First-principles data

With r2SCAN+rVV10, we obtain for the polar Pca2₁ phase of Hf0.5Zr0.5O2 with 6.25 cat.% Al and compensating vacancies on 1.56% of O sites (no applied stress, one quasirandom Hf15Zr15Al2O63 supercell, single-domain homogeneous reversal by way of the T phase (P4_2/nmc)) (remark: the tetragonal structure is distorted) a mean anion displacement relative to the cations of 0.463 Å and an average effective charge carried by an anion during switching of -1.96 e.
Calculations on a freestanding 0.6-nm-diameter nanowire oriented along the [010] direction of orthorhombic NiSi in Pnma, No. 62 (8 atoms per unit cell, composition Ni4Si4) with r2SCAN (remark: this method missed its lab check on elements' work functions) yield a work function of 4.58 eV.
With optB88-vdW//rev-vdW-DF2, we obtain for the reaction Ru(Me-amd)* + O* → Ru(CH3NC(CH3)NCH2)* + OH* on Ru(10-11) (Me-amd: N,N'-dimethylacetamidinate) (remark: the same calculation in rev-vdW-DF2 missed its lab check) a transition-state energy relative to the separately adsorbed reactants of 1.47 eV.
With transition-state theory on HSE06-D3(BJ)//r2SCAN+rVV10, we obtain for the etch step (*O)2Si(OH)2 + H2O(g) → (*O)Si(OH)3 + *OH (H2O breaking the Si-O back bond; once the site has reacted with 1 H2O) on a-SiO2 (4.1 OH/nm²) (surface Si with pre-reaction bonds to O of 1.61, 1.63, 1.63 and 1.63 Å, of which the 1.63 Å one breaks, lateral cell area 1.45 nm²) (remark: r2SCAN+rVV10 missed its lab check on barriers; one patch of a glass that a learned potential made; one site of one small amorphous model; the surface is metastable, as it has a lower form) a log10(r/s⁻¹) for barrier crossing per vacant site from the gas at 1 Torr and 250 °C of -8.2, a log10(r/s⁻¹) for barrier crossing per vacant site from the gas at 1 Torr and 600 °C of -4.2, a log10 of the forward rate constant (s⁻¹) at 25 °C, starting from the adsorbed reactant of -15.7, a log10 of the forward rate constant (s⁻¹) at 250 °C, starting from the adsorbed reactant of -3.9 and a log10 of the forward rate constant (s⁻¹) at 600 °C, starting from the adsorbed reactant of 2.4.
With HSE06-D3(BJ)//r2SCAN+rVV10, we obtain for the reaction O-H* + Ru(tmm)(CO)3 → O-Ru(CO)3(tmm·H)* (Ru(tmm)(CO)3 = tricarbonyl(trimethylenemethane)ruthenium) at a full inhibitor layer of butanethiol (bound by BuSH + OH* → C4H9S* + H2O; 3.3 per nm²) on amorphous HfO2 with 6.7 OH per nm² (1.19 nm² cell) (remark: not checked against measurements; from a constrained structure, not a true saddle; one patch of a glass that a learned potential made; the true top may be higher) a saddle-point energy relative to the isolated reactants of 1.95 eV, a reaction barrier from the adsorbed state of 2.65 eV and an inhibitor-induced shift in transition-state energy (inhibited minus uninhibited surface, each at its best site) of 1.56 eV.
Calculations on the reactant complex of the gas-phase oxidative addition Ru(dmbd)(CO)2 + HI → RuH(dmbd)I(CO)2 (singlet; dmbd: 2,3-dimethylbutadiene) with ωB97X-D3(BJ) yield a ΔS(298 K, 1 bar) relative to separated reactants of -146.2 J/(mol K) and a q_Hirshfeld (first reactant fragment) of -0.18 e.
With DD-PBE0, we obtain for F on O's site in amorphous Ga-Zn oxide (Ga:Zn = 1:5) (Fermi level at the conduction band minimum, against ½F2 and ½O2) (remark: a learned potential made the glass; not checked against measurements) a site-to-site variation (standard deviation) of ΔHf for the defect with charge +1 of 0.32 eV.
Calculations on an In atom (bonded to 6 O at 2.12 to 2.29 Å) in underdense amorphous InGaZnO4 of density 5.24 g/cm³ (melt-quench model no. 7, without defects) with r2SCAN with semicore states (remark: such values missed their lab check, which had only other elements; a learned potential made the glass) yield a ¹¹⁵In C_Q of 187 MHz.
Calculations on the gas-phase dissociative ionization e⁻ + SiCl(NMe2) → SiCl + NMe2⁺ + 2 e⁻ with CCSD(T)//ωB97X-D3(BJ) (remark: not checked against measurements; a ground state's spin is unsure; the ion is taken intact, though it has a lower isomer) yield a minimum energy thermochemically required for the reaction at 0 K of 13.03 eV.
With RPBE on rescaled r2SCAN geometries, we obtain for a free-standing (110) nanofilm (thickness 0.99 nm) of tetragonal CuAl2 in I4/mcm, No. 140 (9 atomic planes, both surfaces truncated at the Al plane 1.35 Å above the next Al plane, ordered array of 4.9 O adatoms per nm² on the upper surface, current in the [1-1-1] direction at 300 K) (remark: not checked against measurements) a width-normalized ballistic conductance of 7.95 G₀/nm, a Sharvin conductance per unit cross section GSh/A of 0.611 ×10¹⁵ S/m², an area-normalized ballistic conductance relative to bulk of 0.629, a bulk-normalized conductivity (CRTA, same τ as bulk) of 0.401 and a ballistic conductance ratio G/G_clean (same crystallographic direction) of 0.632.
With B3LYP-D4/C-PCM, we obtain for the first transition state in the aqueous cleavage of the Si-Si bond of Si(SiH3)F2-SiH3 (a cluster model of silicon) by HF (6 further explicit waters, etchant at 1 mol/L, associative path; at this point: Si-F forms) an interatomic distance r(Si-Si) for the bond to the departing group of 2.345 Å, a magnitude of the imaginary vibrational frequency of 43 1/cm, a length of the forming Si–F bond of 2.374 Å and an angle between the incoming and leaving groups at the reaction center of 79 deg.
With r2SCAN, we obtain for an O atom (bonded to 4 In; 3.26 Å from the defect) at an O vacancy (charge 0; the missing O was bonded to 3 In; nearest metals In at 1.7 Å, In at 2.0 Å, In at 2.1 Å, In at 3.7 Å and In at 3.7 Å) in amorphous indium gallium oxide with an atomic In:Ga ratio of 3:1 (remark: not checked against measurements; a learned potential made the glass; the structure isn't a minimum in HSE06; it may ionize in a larger cell; with the core hole its sign may differ) an initial-state O 1s core-level binding energy shift relative to the O average in the defect-free film of -0.05 eV and an initial-state oxygen 1s core-electron binding energy minus that of the same atom without the defect of 0.17 eV.
With r2SCAN+rVV10, we obtain for the etch step *Pt + *OH + HF(g) → *Pt-F + H2O(g) (HF turning OH into H2O; once the site has reacted with 1 HF) on Pt(111), with a quarter layer of O in fcc hollows (2×2) (1.07 nm² supercell) (remark: its electronic state is in doubt) a length of the newly formed Pt-F bond in the product of 1.95 Å.
Calculations on the reaction Al(acac)(CH3)* → Al(CH3)* + acac* on Ni(111) (acac: acetylacetonate) with harmonic transition-state theory on RPBE//rev-vdW-DF2 yield a log10 of the rate constant of the forward reaction in s⁻¹ at 200 °C of 1.5, a log10 of the rate constant of the forward reaction in s⁻¹ at 300 °C of 3.5, a log10 of the rate constant of the forward reaction in s⁻¹ at 400 °C of 5.0 and a base-10 logarithm of the per-site reverse rate constant in s⁻¹ at 300 °C and unit coverages of 10.0.
Calculations on O diffusing interstitially in orthorhombic RhSi in Pnma, No. 62 (fastest direction: [010]) with PBEsol + harmonic transition-state theory on rescaled r2SCAN geometries and vibrations (remark: not checked against measurements; rough, as the barrier is comparable to kT) yield a log10 of the diffusion coefficient in m²/s at 100 °C of -9.2, a log10 of the diffusion coefficient in m²/s at 400 °C of -8.0, a log10 of the diffusion coefficient in m²/s at 800 °C of -7.4, an activation energy for diffusion from the Arrhenius slope at 400 °C of 0.21 eV and a log₁₀ of the diffusivity prefactor in m²/s at 400 °C of -6.4.
Calculations on SiH2Cl2 adsorbed at the bare (0001) face of β-Si3N4 (coverage 0.67 per nm², reacted: split into SiH2Cl (on N and Si) and Cl (on Si), 1 Si-Cl bond opened) with r2SCAN+rVV10 (remark: not checked against measurements; the surface is metastable, as it has a lower form; other products may be lower) yield a reaction energy for chemisorption from the gas, with reaction at the surface (negative = exothermic) of -4.00 eV.
With rev-vdW-DF2, we obtain for the reaction Mo((CH3)3CN)2(N(CH3)2)2* + O* → Mo((CH3)3CN)2(CH3NCH2)(N(CH3)2)* + OH* on Mo(110) (remark: this method missed its lab check) a transition-state energy relative to the separately adsorbed reactants of 1.44 eV.
Calculations on the reaction O-H* + MoO2Cl2 → O-MoO2Cl* + HCl at a full inhibitor layer of butylamine (bound by BuNH2 + OH* → C4H10N* + H2O; 3.6 per nm²) on a-Al2O3 (7.2 OH/nm²) (1.11 nm² supercell, gas pressure 10 Pa) with transition-state theory on optB88-vdW//r2SCAN+rVV10 (remark: not checked against measurements; an unconfirmed saddle; one patch of a glass that a learned potential made; the separated products may be too high; the slab has a lower form; with estimated vibrations) yield a log10 of the net rate per site in s⁻¹ at 250 °C, for this reaction in the absence of competing ones of 2.5, a log10 of the net rate per site in s⁻¹ at 400 °C, for this reaction in the absence of competing ones of 1.8 and a log10 of the net rate per site in s⁻¹ at 550 °C, for this reaction in the absence of competing ones of 1.3.
With PBEsol on rescaled r2SCAN geometries, we obtain for a free-standing (111) nanofilm (thickness 3.08 nm) of cubic Ag in Fm-3m, No. 225 (at 300 K, for charge transport in the [10-1] direction in a slab of 13 atomic planes) (remark: not checked against measurements) a ballistic electrical conductance per unit width with a rigid -0.2 eV shift of the Fermi level of 35.0 G₀/nm, a ballistic electrical conductance per unit width with a rigid -0.1 eV shift of the Fermi level of 35.5 G₀/nm, a ballistic electrical conductance per unit width with a rigid +0.1 eV shift of the Fermi level of 36.2 G₀/nm and a ballistic electrical conductance per unit width with a rigid +0.2 eV shift of the Fermi level of 36.5 G₀/nm.
With RPBE on rescaled rev-vdW-DF2 geometries, we obtain for Ga in place of one Si atom 4.6 Å below the Si-terminated NiSi2(111) surface (remark: the same calculation in rev-vdW-DF2 missed its lab check on pure metals) a Ga-on-Si defect formation energy E_f (chemical potentials: gas-phase GaH3 − 3/2 H2 for Ga, elemental solid for Si) of -1.34 eV.
Calculations on PF3 on Si-terminated tetragonal MoSi2(112) with 15.7 preadsorbed Si atoms/nm² (supercell area of 1.65 nm²) with RPBE//rev-vdW-DF2 (remark: the same calculation in rev-vdW-DF2 missed its lab check on clean surfaces; the search may have missed a lower arrangement of the layer; the layer is metastable; the clean surface's cell may differ in width) yield a weakening of adsorption relative to the clean surface (positive if weaker) of -0.06 eV.
Calculations on the aqueous equilibrium [Sn(NH3)2(H2O)2]²⁺ ⇌ [Sn(NH3)2(OH)(H2O)]⁺ + H⁺ with r2SCAN-D4/SMD//B3LYP-D4 with 12 explicit outer waters (remark: the same calculation in ωB97M-V/SMD missed its lab check; the method's mean absolute error on like measurements is 2.6 log units) yield a dissociation constant (pKa, 25 °C) of 0.8.
Calculations on gaseous Rh(NO) (name: nitrosylrhodium) with ωB97M-V//ωB97X-D3(BJ) (remark: not checked against measurements) yield a vertical EA of 0.65 eV, an adiabatic electron affinity of 0.74 eV and a first VDE of the corresponding monoanion of 0.78 eV.
With r2SCAN-D4//ωB97X-D3(BJ), we obtain for dissociative electron ionisation of an isolated MoOS molecule giving neutral MoS, O⁺ and 2 outgoing electrons (remark: not checked against measurements) a minimum energy thermochemically required for the reaction at 0 K of 20.12 eV.
With PBEsol + spin-orbit coupling + Landauer transport, we obtain for the bcc W(110)/fcc Rh(111) interface (bottom layer named first, 5:6 surface-cell coincidence, residual strain ≤ 1.9%, close-packed rows at 19° to those of the preceding crystal) (remark: the same calculation in r2SCAN missed its lab check; an idealized interface; a lower structure may exist) a specific resistance of 1.59 fΩ m², a ⟨R⟩ for electrons impinging from the bottom W lead of 45.3 %, a mean electron reflection probability for incidence from the upper Rh of 81.7 % and a ballistic Landauer conductance per unit area of 0.3984 ×10¹⁵ S/m².
Calculations on the gas-phase dissociation WCpH2 → WH2 + Cp with CCSD(T)//ωB97X-D3(BJ) (remark: not checked against measurements; a ground state's spin is unsure) yield a ΔE_diss(0 K) of 4.30 eV.
Calculations on a free-standing (110) film of 10 cation layers cut from zinc blende (F-43m) AlN (2×2 slab with H2O adsorbed on both sides, 3 per 54 Å² on each, indexed to a 4.4 × 4.4 × 4.4 Å cell) with PBEsol on r2SCAN+rVV10 geometries (remark: the same calculation in r2SCAN+rVV10 missed its lab check) yield a γ_surf (mean of both faces, relative to the crystal and free H2O at 0 K) of -0.41 J/m2 and an adsorption energy per H2O relative to the bare film (negative if favorable) of -3.211 eV.
Calculations on an ordered monolayer of the thiol C11H22S (R-SH → RS* + ½ H2, R = undec-10-enyl) on W(110) (clean surface) with r2SCAN+rVV10 on rev-vdW-DF2 geometries (remark: this kind of calculation missed its lab check) yield a packing density with the lowest energy per molecule among 3.54, 4.04 and 4.72 of 3.54 molecules/nm².
Calculations on polar orthorhombic (Pca21) HfO2 with La on 6.25% of the cation sites and Nb on 6.25% of the cation sites (stress-free, one quasi-random Hf28La2Nb2O64 cell, uniform polarization reversal with oxygen crossing the cation planes, through Pbcm) with HSE06 on r2SCAN+rVV10 geometries (remark: not checked against measurements) yield a polarization reversal barrier of 174.2 meV per formula unit.
With r2SCAN + T-matrix and Boltzmann transport, we obtain for the Rh_Ga defect in wurtzite GaN (+2 charge state, 1 × 10²⁰ defects per cm³, excluding scattering by free carriers, isotropic average) (remark: this method missed its lab check on dopants that give free carriers; the defect's scattering is probably a little low) a reduction in lattice thermal conductivity at 300 K of 46 % and a defect contribution to the thermal resistivity at 300 K of 3.6 m K/kW.
With r2SCAN molecular dynamics, we obtain for the recoil ejection of SiF from the surface of Si(100)-(2×1), with one H on each dimer atom, then modified (H replaced by F: 5.1 per nm²) (kick along the outward normal to the group SiF as a whole, which has 3 Si-Si bonds to the surface and whose Si lies 1.52 Å below the highest atom, 1.18 nm² cell at 0 K, one trajectory after a recoil of 8.61 eV) a perpendicular kinetic energy E⊥ of SiF at 100.3 fs of 1.10 eV and a perpendicular kinetic energy E⊥ of SiF at 125.8 fs of 0.82 eV.
Calculations on interfacial F in the Rh(111)/Ti-TiN(111) coincidence interface (Ti-terminated TiN) (1 solute per 1.00 nm², 16:13 surface unit cell match, twist angle 13.9°, TiN strain -0.4% and -0.4%) with r2SCAN (remark: not checked against measurements; an idealized interface, with no sites tried inside the TiN; the conductor would break within itself first) yield a free-surface segregation energy of a substitutional solute in bulk rhodium, segregated to the TiN fracture surface (negative if bound) of -6.43 eV.